Calculated properties

## H-terminated Si(001)-(2×1) except at the reaction site, reaction Si2H5* + H* → SiH2* + SiH4(g) (elimination from an adsorbed fragment; the group's SiH3 leaves with the other site's H) at neighbouring atoms of two dimers in one row (Si-Si2H5 and Si-H), cell cross-section 2.36 nm² parallel to the surface
r2SCAN+rVV10 results
remark: not checked against measurements
ΔE to the non-interacting products (reaction energy): 1.25 eV
reaction energy with products still adsorbed: 1.02 eV
product desorption energy: 0.23 eV

## the reaction BHOC(CH3)(CHC(CH3)(O))* → BOC(CH3)(CHC(CH3)(O))* + H* on Mo(110)
optB88-vdW//rev-vdW-DF2 results
remark: not checked against measurements
reaction energy with each species adsorbed separately: 0.07 eV

## bare W(110) slab, reaction AlMe2(OiPr) → AlC4H10O* + CH3* (AlMe2(OiPr) = isopropoxodimethylaluminium) at a full inhibitor layer of butanethiol (bound by BuSH → C4H9* + S* + ½ H2; 2.7 per nm²), cell footprint 1.48 nm²
r2SCAN+rVV10 results
remark: not checked against measurements; the inhibitors move aside, over an unknown barrier
reaction energy with the products still adsorbed, referenced to the separated reactants: -1.59 eV

## Ru (0001) surface, no adsorbates, etch step Cl2(g) → 2 Cl (each on 3 Ru) (Cl2 breaking its Cl-Cl bond), simulation cell with a 1.01 nm² cross-section parallel to the surface
r2SCAN+rVV10 results
remark: not checked against measurements
reaction energy with the separated reactants as the zero of energy: -5.68 eV